According to binary-encounter-Bethe (BEB) theory on G0W0 levels//ωB97X-D3(BJ), gaseous Fe(CO)2(NO) (name: dicarbonyl(nitrosyl)iron) (remark: not checked against measurements; spin-contaminated) has a σ_ion (total, electron impact, 8 eV) of 0.0232 Å², a σ_ion (total, electron impact, 10 eV) of 0.411 Å², a σ_ion (total, electron impact, 12 eV) of 0.996 Å², a σ_ion (total, electron impact, 15 eV) of 1.81 Å², a σ_ion (total, electron impact, 20 eV) of 3.94 Å² and a σ_ion (total, electron impact, 30 eV) of 7.83 Å².
At the binary-encounter-Bethe (BEB) theory on G0W0 levels//ωB97X-D3(BJ) level, gaseous As(NH2) (name: amidoarsenic) (remark: not checked against measurements; a ground state's spin is unsure) shows a σ_ion (total, electron impact, 8 eV) of 0.0189 Å², a σ_ion (total, electron impact, 10 eV) of 0.446 Å², a σ_ion (total, electron impact, 12 eV) of 1.08 Å², a σ_ion (total, electron impact, 15 eV) of 2.17 Å², a σ_ion (total, electron impact, 20 eV) of 3.73 Å² and a σ_ion (total, electron impact, 30 eV) of 5.77 Å².
According to binary-encounter-Bethe (BEB) theory on G0W0 levels//ωB97X-D3(BJ), gaseous MgCl(NEt2) (name: chloro(diethylamido)magnesium) (remark: not checked against measurements) has a σ_ion (total, electron impact, 8 eV) of 0.0128 Å², a σ_ion (total, electron impact, 10 eV) of 0.426 Å², a σ_ion (total, electron impact, 12 eV) of 1.09 Å², a σ_ion (total, electron impact, 15 eV) of 3.50 Å², a σ_ion (total, electron impact, 20 eV) of 8.22 Å² and a σ_ion (total, electron impact, 30 eV) of 14.8 Å².
According to binary-encounter-Bethe (BEB) theory on Hartree-Fock orbitals with an ωB97M-V threshold, gaseous AlMe2(iPr-amd) (name: (N,N'-diisopropylacetamidinato)dimethylaluminium) (remark: not checked against measurements) has a σ_ion (total, electron impact, 8 eV) of 0.0335 Å², a σ_ion (total, electron impact, 10 eV) of 0.448 Å², a σ_ion (total, electron impact, 12 eV) of 1.24 Å², a σ_ion (total, electron impact, 15 eV) of 3.73 Å², a σ_ion (total, electron impact, 20 eV) of 10.8 Å² and a σ_ion (total, electron impact, 30 eV) of 21.5 Å².
At the binary-encounter-Bethe (BEB) theory on G0W0 levels//ωB97X-D3(BJ) level, gaseous GaMe(NMe2) (name: (dimethylamido)(methyl)gallium) (remark: not checked against measurements) shows a σ_ion (total, electron impact, 8 eV) of 0.0792 Å², a σ_ion (total, electron impact, 10 eV) of 0.670 Å², a σ_ion (total, electron impact, 12 eV) of 1.40 Å², a σ_ion (total, electron impact, 15 eV) of 2.90 Å², a σ_ion (total, electron impact, 20 eV) of 6.32 Å² and a σ_ion (total, electron impact, 30 eV) of 11.0 Å².
According to binary-encounter-Bethe (BEB) theory on G0W0 levels//ωB97X-D3(BJ), gaseous InH2(AsH3) (name: (arsine)dihydridoindium) (remark: not checked against measurements) has a σ_ion (total, electron impact, 8 eV) of 0.313 Å², a σ_ion (total, electron impact, 10 eV) of 0.819 Å², a σ_ion (total, electron impact, 12 eV) of 1.74 Å², a σ_ion (total, electron impact, 15 eV) of 3.31 Å², a σ_ion (total, electron impact, 20 eV) of 5.94 Å² and a σ_ion (total, electron impact, 30 eV) of 9.09 Å².
According to binary-encounter-Bethe (BEB) theory on G0W0 levels//ωB97X-D3(BJ), gaseous Cr(CO)5(OH2) (name: aquapentacarbonylchromium) (remark: not checked against measurements) has a σ_ion (total, electron impact, 8 eV) of 0.146 Å², a σ_ion (total, electron impact, 10 eV) of 0.842 Å², a σ_ion (total, electron impact, 12 eV) of 1.49 Å², a σ_ion (total, electron impact, 15 eV) of 2.52 Å², a σ_ion (total, electron impact, 20 eV) of 6.41 Å² and a σ_ion (total, electron impact, 30 eV) of 13.2 Å².